Calculated properties

## rhombohedral Sr2PtAl (11-20) [No. 160], film thickness 10.8 Å
MS-B86bl results
calculated band gap: 0.00 eV

## monoclinic Sb2AsTe2 [No. 12]
DFT-r2SCAN results
calculated band gap: 0.00 eV

## orthorhombic SrMg2Rh (001) [No. 63], film thickness 8.0 Å
r²SCAN+SOC results
calculated band gap: 0.00 eV

## Ag2SnSe2Te [Cmc21], (010) surface, 11.3 Å film
HISS results
calculated band gap: 1.74 eV

## alpha-osmium tetraphosphide (010), film thickness 18.7 Å
DFT-HSE06 results
calculated band gap: 1.04 eV
experiment: bulk OsP4 (r, CdP4 type, P21/c): band gap 0.4 eV (powder, 300 to 500 K, thermal gap, twice the resistivity activation energy, resistivity vs temperature)

## trigonal CuPd6AuSn4 (10-10) [No. 164], film thickness 3.9 Å
DFT-HSE06 results
calculated band gap: 0.00 eV

## Fe3Ni [R-3m], (0001) surface, 6.5 Å film
DFT (LDA) results
calculated band gap: 0.00 eV

## Zr2TeSe3 [Pmn21]
HSE06+D3(BJ) results
calculated band gap: 0.48 eV

## NaCdAs [Pnma], (001) surface, 8.0 Å film
DFT-HSE06 results
calculated band gap: 0.65 eV

## orthorhombic Pb3CdSeTe3 (010) [No. 38], film thickness 17.6 Å
HISS results
calculated band gap: 1.32 eV

## rhombohedral Li2TlAsI6 (10-10) [No. 148], film thickness 8.3 Å
DFT-PBEsol results
calculated band gap: 1.37 eV

## orthorhombic HgP2 (100) [No. 33], film thickness 9.8 Å
HISS results
calculated band gap: 2.06 eV

## Zr2Ti3Si4 [P21/c]
DFT-HSE06 results
calculated band gap: 0.00 eV

## hexagonal Mg4IrPtAl2 (11-20) [No. 187], film thickness 6.5 Å
DFT-HSE06 results
calculated band gap: 0.00 eV

## orthorhombic Zr2Pt3Si4 [No. 64]
r²SCAN+SOC results
calculated band gap: 0.00 eV

## Sc6Zr2Ag, thin film exposing the (10-10) face, thickness ≈ 15 Å, indices referred to the ordered cell, Hf substituted for the outermost Sc
DFT-PBEsol results
calculated band gap: 0.00 eV